First-principles data

At the RPA@r²SCAN level, In1 Li1 Pd1 Ti1 (space group #216) shows a formation energy of -0.52 eV/atom.
According to HSE06, ordered Cd0.2Hg0.6Zn0.2Se (space group #44) (at 8 GPa) has a calculated Eg (direct) of 0.785 eV.